gaseous CrF5, name: chromium pentafluoride / binary-encounter-Bethe (BEB) theory on Hartree-Fock orbitals with an ωB97M-V threshold (remark: not checked against measurements; Hartree-Fock's electronic state may differ from DFT's) / total electron ionization cross section at 15 eV 0.0617 Å² / total electron ionization cross section at 20 eV 0.520 Å² / total electron ionization cross section at 30 eV 2.57 Å² / total electron ionization cross section at 50 eV 5.17 Å² / total electron ionization cross section at 70 eV 6.44 Å² / total electron ionization cross section at 100 eV 7.20 Å²